Computed values

Intact adsorbed AsH3 on bare (0001) surface of α-Al2O3 (adsorbed at a surface density of 0.73 × 10¹⁴ per cm²) was studied in r2SCAN on r2SCAN+rVV10 geometries, where its vacuum-level shift upon adsorption (vs. the adsorbate-free surface) equals -0.67 eV.
Intact adsorbed 1,3-dimethylimidazol-2-ylidene on amorphous SiO2 with 4.1 Si-CH3 per nm² (coverage 0.69 per nm²) was studied in r2SCAN on r2SCAN+rVV10 geometries (remark: one small patch, and a learned potential made the glass), where its vacuum-level shift upon adsorption (vs. the adsorbate-free surface) equals -0.77 eV.
Reacted Sn(NMe2)4 (split into C6H18N3Sn (on Si) and C2H6N (on Si)) on adsorbate-free Si(100) with buckled Si-Si dimers in a p(2×2) arrangement (adsorbed at a surface density of 0.85 × 10¹⁴ per cm²) was studied in r2SCAN on r2SCAN+rVV10 geometries (remark: other products may be lower), where its vacuum-level shift upon adsorption (vs. the adsorbate-free surface) equals -1.33 eV.
Intact adsorbed acetylacetone (enol) on fluorinated monoclinic HfO2(-111) surface (18.3 F/nm²) (adsorbed at a surface density of 0.76 × 10¹⁴ per cm²) was studied in r2SCAN on r2SCAN+rVV10 geometries (remark: the surface is metastable, as it has a lower form; a bond of the surface opens), where its vacuum-level shift upon adsorption (vs. the adsorbate-free surface) equals -2.15 eV.